DFT results

formula	space group	case	method	remark	result
BeLa2Sb2Te	P-6m2	-	DFT-PBE	-	mean electron effective mass 0.58 m_e
Li3Au	Fm-3m	-	PBE+D4	-	bulk modulus 37 GPa
ordered Na0.5Li0.5MnS2	Pmm2	-	AM05	not the ground state	density of states within about 0.2 eV of the Fermi level 0.455 states/eV per atom; spin polarisation near the Fermi level 58.83 %; largest spin moment on one atom 3.803 μB
YScAlN3	P3m1	+1.6% [1-100] uniaxial strain, lateral dimensions fixed	DFT-PBE	-	mean distance to the nearest neighbour 2.235 Å; shortest distance from Y to its first shell of neighbours 2.369 Å; longest distance from Y to its first shell of neighbours 2.376 Å
SnSeTe	P63mc	at 1.5 GPa	DFT (LDA)	-	density of states within about 0.2 eV of the Fermi level 0.565 states/eV per atom
Fe4CoPt5	P4/mmm	-	BLYP	-	net magnetic moment 1.5 μB/atom
MnFeCo3Ni3	P-4m2	+2.4% biaxial strain in the (001) plane	DFT-PBEsol	-	density of states within about 0.2 eV of the Fermi level 1.098 states/eV per atom; spin polarisation near the Fermi level -5.70 %; largest spin moment on one atom 2.857 μB; energy relative to the unstrained cell 7.785 meV/atom; mean in-plane stress, positive in tension 4.768 GPa
CuPt-ordered In0.5Ga0.5Sb	-	uniaxial strain ∥ [11-20]: +2%	DFT-PBEsol	-	lowest optical phonon at the zone centre (negative if imaginary) 33.76 cm⁻¹